First-principles data

## rhombohedral Rh2Pd3(0001) surface (space group R-3m), 11.1 Å thick film
HSE03 results
calculated electronic band gap: 0.0 eV

## orthorhombic Ta4Mo3Ir (space group Pmmm)
LDA results
density of states within about 0.4 eV of the Fermi energy: 0.541 states/eV per atom